Computed values

| Compound | System | Theory | Remark | Result |
|---|---|---|---|---|
| amorphous SiO2 bearing 4.1 OH groups per square nanometer | C atom (bonded to 3 H and Al; C-Al 2.01 Å) of intact adsorbed AlMe3, coverage = 0.69/nm2 | PBEsol ΔSCF on r2SCAN+rVV10 geometries | its lab check passed, but had no case like this; one small patch, and a learned potential made the glass; the surface is metastable, as it has a lower form; at best metastable, as a reacted form is lower | core-level C 1s binding energy (from the vacuum level of the adsorbate-free surface, calibrated to one measured line) 288.72 eV |
| clean monoclinic HfO2(-111) surface | C atom (in C5H7O2; bonded to O and 2 C; one of 2 alike) of reacted acetylacetone (enol) (split into C5H7O2 (on Hf) and H (on O)), coverage = 0.76/nm2 | r2SCAN ΔSCF on r2SCAN+rVV10 geometries | its lab check passed, but had no case like this; other products may be lower; less sure, as electrons probably drifted into a level that the hole pulls down | core-level C 1s binding energy (from the vacuum level of the adsorbate-free surface, calibrated to one measured line) 292.33 eV |
| clean Rh(111) | C atom (in CH3; bonded to 3 H, and to 3 Rh of the surface) of reacted ZnMe2 (split into CH3Zn (on Rh) and CH3 (on Rh)), coverage = 1.01/nm2 | r2SCAN ΔSCF on r2SCAN+rVV10 geometries | its lab check passed, but had no case like this; other products may be lower | core-level C 1s binding energy (from the Fermi level, calibrated to one measured line) 284.01 eV |
| clean Cu(111) | C atom (in CH3Cl2Si; bonded to 3 H and Si) of reacted SiMeCl3 (split into CH3Cl2Si (on Cu) and Cl (on Cu)), coverage = 1.14/nm2 | r2SCAN ΔSCF on r2SCAN+rVV10 geometries | its lab check passed, but had no case like this; other products may be lower | core-level C 1s binding energy (from the Fermi level, calibrated to one measured line) 283.84 eV |